First-principles data

Task: estimate the r2SCAN result for Hf2GeAs3 in P-4m2.
Answer: cell volume per atom 18.6 Å³/atom

Task: estimate the r2SCAN result for MgB$_{2}$O$_{4}$ (magnesium metaborate) in C2/c.
Answer: crystal density 3.33 g/cm³, energy relative to competing phases 34 meV/atom and crystal binding energy relative to isolated atoms 6.36 eV atom⁻¹

Q: What does r2SCAN give for Ba$_{2}$Cu$_{2}$O$_{3}$ in C2/m?
A: The formation enthalpy is -1.83 eV atom⁻¹.

Task: estimate the r²SCAN+rVV10 result for ScAlCO in P6$_{3}$mc.
Answer: crystal density 3.59 g/cm³, energy relative to competing phases -37 meV/atom and crystal binding energy relative to isolated atoms 6.59 eV atom⁻¹